Computed values

## TcCsF6 in R-3m, #166
HSE06 results
calculated minimum direct band gap: 1.96 eV